Calculated properties

formula, case, functional, result
monocation [Ce(SO4)(H2O)7]⁺ in water solution, "dodecahedral, doublet, ligand bound by 1 sulfuryl O; ligand, in any protonation state: sulfate", ωB97M-V/SMD//B3LYP-D4 with no outer waters, HOMO eigenvalue -9.058 eV; E(LUMO) (may correspond to a diffuse state) 0.279 eV; Gibbs energy of solvation in a continuum solvent -716.4 kJ mol⁻¹; μ about the COM 36.98 D
[Ni(C2O4)2(H2O)2]2− in water, "octahedral, triplet, ligand bound by 4 carboxyl O; ligand, in any protonation state: oxalate", ωB97M-V/SMD//B3LYP-D4 with no outer waters, HOMO eigenvalue -9.165 eV; E(LUMO) (may correspond to a diffuse state) 0.785 eV; Gibbs energy of solvation in a continuum solvent -903.8 kJ mol⁻¹; μ about the COM 20.96 D
Ni(NH3)(H2O)5²⁺ (aq), "octahedral coordination, spin triplet", ωB97M-V/SMD//B3LYP-D4 with no outer waters, HOMO eigenvalue -10.551 eV; E(LUMO) (may correspond to a diffuse state) 0.406 eV; Gibbs energy of solvation in a continuum solvent -894.4 kJ mol⁻¹; μ about the COM 5.59 D
H4SiO4(aq), "singlet, protonated at O ×4; ligand, in any protonation state: silicate", ωB97M-V/SMD//B3LYP-D4 with no outer waters, HOMO eigenvalue -11.719 eV; E(LUMO) (may correspond to a diffuse state) 0.585 eV; Gibbs energy of solvation in a continuum solvent -61.8 kJ mol⁻¹; net dipole moment 0.04 D
monocation [Zn(C6H5O)(H2O)5]⁺ in water solution, "octahedral, singlet, ligand bound by 1 phenolic O; ligand, in any protonation state: phenolate", ωB97M-V/SMD//B3LYP-D4 with no outer waters, HOMO eigenvalue -8.077 eV; E(LUMO) (may correspond to a diffuse state) 0.399 eV; Gibbs energy of solvation in a continuum solvent -338.2 kJ mol⁻¹; μ about the COM 13.82 D
[SiF4(OH)]− in water, "trigonal-bipyramidal geometry, singlet state", ωB97M-V/SMD//B3LYP-D4 with no outer waters, HOMO eigenvalue -11.785 eV; E(LUMO) (may correspond to a diffuse state) 0.856 eV; Gibbs energy of solvation in a continuum solvent -237.4 kJ mol⁻¹; μ about the COM 2.30 D
In(CHN4)(H2O)5²⁺ (aq), "octahedral, singlet, ligand bound by 1 ring N; ligand, in any protonation state: tetrazolate", ωB97M-V/SMD//B3LYP-D4 with no outer waters, HOMO eigenvalue -10.799 eV; E(LUMO) (may correspond to a diffuse state) -0.051 eV; Gibbs energy of solvation in a continuum solvent -1079.6 kJ mol⁻¹; μ about the COM 23.40 D
aqueous [Ge(C2H3O2)(OH)5]²⁻, "octahedral, singlet, ligand bound by 1 carboxyl O; ligand, in any protonation state: acetate", ωB97M-V/SMD//B3LYP-D4 with no outer waters, HOMO eigenvalue -9.744 eV; E(LUMO) (may correspond to a diffuse state) 0.882 eV; Gibbs energy of solvation in a continuum solvent -896.7 kJ mol⁻¹; μ about the COM 8.06 D